First-principles data

r2SCAN with spin–orbit coupling run on triclinic AsS2 [P-1], electrons as charge carriers finished: Seebeck coefficient α for a doping density of 1e+18/cm³ at 900 K = -750 uV/K, Seebeck coefficient α for a doping density of 1e+19/cm³ at 900 K = -552 uV/K, Seebeck coefficient α for a doping density of 1e+20/cm³ at 900 K = -355 uV/K, Seebeck coefficient α for a doping density of 1e+21/cm³ at 900 K = -168 uV/K
HSE06 run on hexagonal HoCuGe [P63/mmc], electrons as charge carriers finished: Seebeck coefficient α for a doping density of 1e+18/cm³ at 900 K = -30 uV/K, Seebeck coefficient α for a doping density of 1e+19/cm³ at 900 K = -31 uV/K, Seebeck coefficient α for a doping density of 1e+20/cm³ at 900 K = -31 uV/K, Seebeck coefficient α for a doping density of 1e+21/cm³ at 900 K = -35 uV/K
r2SCAN with spin–orbit coupling run on hexagonal ZnMoN2 [P63mc], electrons as charge carriers (remark: The undoped crystal's own electrons and holes change the coefficient by 10 μV/K or more up to 10¹⁹ per cm³ at 300 K, up to 10²⁰ at 600 K and up to 10²⁰ at 900 K, and the second set's often at heavier doping and lower temperature too. Those values hang on the gap, and on giving electrons and holes the same relaxation time. r2SCAN usually makes a gap too narrow. HSE06 gives these bands a gap of 0.53 eV) finished: Seebeck coefficient α for a doping density of 1e+18/cm³ at 900 K = -93 uV/K, Seebeck coefficient α for a doping density of 1e+19/cm³ at 900 K = -106 uV/K, Seebeck coefficient α for a doping density of 1e+20/cm³ at 900 K = -186 uV/K, Seebeck coefficient α for a doping density of 1e+21/cm³ at 900 K = -132 uV/K
r2SCAN with spin–orbit coupling run on β-copper(I) iodide [P-3m1], p-type conduction finished: Seebeck coefficient α for a doping density of 1e+18/cm³ at 900 K = 695 uV/K, Seebeck coefficient α for a doping density of 1e+19/cm³ at 900 K = 498 uV/K, Seebeck coefficient α for a doping density of 1e+20/cm³ at 900 K = 308 uV/K, Seebeck coefficient α for a doping density of 1e+21/cm³ at 900 K = 164 uV/K